Computed values

Mo_Ni in NiSi(111) (Ni/Si-terminated, site depth 0.5 Å), indexed with b < a < c / BEEF-vdW on rescaled rev-vdW-DF2 geometries (remark: the same calculation in rev-vdW-DF2 missed its lab check on pure metals) / E_f(Mo_Ni) vs. solid Mo and FM bulk Ni 1.58 eV / E_seg (vs. equivalent site 4.0 Å deep, negative when this site is preferred) 0.28 eV
W substituting for one Ni atom at a depth of 0.2 Å in Al/Ni-terminated NiAl(110) / r2SCAN+rVV10 on rescaled rev-vdW-DF2 geometries (remark: the same calculation in rev-vdW-DF2 missed its lab check on pure metals) / E_f(W_Ni) vs. solid W and FM bulk Ni 2.60 eV / E_seg (vs. equivalent site 4.2 Å deep, negative when this site is preferred) 0.01 eV
Mn_Mo defect 2.1 Å below the Mo(110) surface / BEEF-vdW on rescaled rev-vdW-DF2 geometries (remark: the same calculation in rev-vdW-DF2 missed its lab check on pure metals) / substitution energy E_sub (references: gas-phase Mn atom, bulk solid Mo) -2.93 eV / E_seg (vs. equivalent site 4.4 Å deep, negative when this site is preferred) -0.05 eV
Sc_Ru defect 4.2 Å below the Ru(0001) surface / r2SCAN+rVV10 on rescaled rev-vdW-DF2 geometries (remark: the same calculation in rev-vdW-DF2 missed its lab check on pure metals) / reaction energy ΔE for host + Sc(s) → Sc-substituted host + Ru(s) -0.17 eV
amorphous Ta₃₆Si₁₄N₅₀ with one Ta atom replaced by Ti, site-averaged / PBEsol on r2SCAN geometries (remark: not checked against measurements; a learned potential made the glass; only 1 site gave a value) / substitutional defect formation energy (bulk Ti and bulk Ta reservoirs) -1.16 eV
Hf in place of one Si atom 4.6 Å below the Si-terminated NiSi2(111) surface / BEEF-vdW on rescaled rev-vdW-DF2 geometries (remark: the same calculation in rev-vdW-DF2 missed its lab check on pure metals) / reaction energy ΔE for host + Hf(s) → Hf-substituted host + Si(s) 0.09 eV
Ge in place of one Ta atom 0.8 Å below the Si-terminated TaSi2(10-12) surface, Ge relaxes off the site / rev-vdW-DF2 (remark: this method missed its lab check on pure metals; a host atom moved far off its site) / reaction energy ΔE for host + Ge(s) → Ge-substituted host + Ta(s) 2.01 eV / E_seg (vs. equivalent site 4.2 Å deep, negative when this site is preferred) -2.27 eV
substitutional B at the Co site 0.7 Å below the Si-terminated CoSi₂(111) surface / RPBE on rescaled rev-vdW-DF2 geometries (remark: the same calculation in rev-vdW-DF2 missed its lab check on pure metals; the thin clean slab is slightly more stable with its upper planes slid) / substitutional formation energy E_f (μ_B from gaseous BH₃ minus 3/2 H₂, μ_Co from ferromagnetic solid Co) 0.54 eV / E_seg (vs. equivalent site 3.8 Å deep, negative when this site is preferred) -0.26 eV
amorphous W₂N with one W atom replaced by Sb, site-averaged / RPBE on r2SCAN geometries (remark: not checked against measurements; a learned potential made the glass) / substitutional defect formation energy (bulk Sb and bulk W reservoirs) 1.19 eV
substitutional Ni at the Ta site 1.3 Å below the Al-terminated Al₃Ta(110) surface / RPBE on rescaled rev-vdW-DF2 geometries (remark: the same calculation in rev-vdW-DF2 missed its lab check on pure metals) / substitution energy relative to bulk Ta and ferromagnetic bulk Ni 0.99 eV / E_seg (vs. equivalent site 4.0 Å deep, negative when this site is preferred) 0.24 eV
one Al atom filling a single W vacancy 5.1 Å beneath the Si-terminated (112) facet of tetragonal-phase WSi₂ / r2SCAN+rVV10 on rescaled rev-vdW-DF2 geometries (remark: the same calculation in rev-vdW-DF2 missed its lab check on pure metals) / reaction energy ΔE for host + Al(s) → Al-substituted host + W(s) 2.46 eV
Mo in place of one Si atom in the top plane of the Si-terminated NbSi2(10-12) surface, Mo relaxes off the site / rev-vdW-DF2 (remark: this method missed its lab check on pure metals) / reaction energy ΔE for host + Mo(s) → Mo-substituted host + Si(s) 2.42 eV / E_seg (vs. equivalent site 4.1 Å deep, negative when this site is preferred) 0.21 eV